HfZrO4 in Pc, Al on Zr's site next to W on Hf's site, polar orthorhombic phase, Hf and Zr in alternate (001) planes, charge -1, spin 1, about C1 symmetry, nucleus: W with 7 O at 2.02 to 2.27 Å, part of the defect and with the most spin / r²SCAN on HSE06 geometries (remark: transition-metal guests' couplings missed their lab check; the orbital term is left out, and may be large; the isotropic part lacks core polarization; in a test radical the isotropic part was over 25% off the all-electron value) / axial ¹⁸³W hyperfine coupling b (A∥ = a + 2b) 7.62 MHz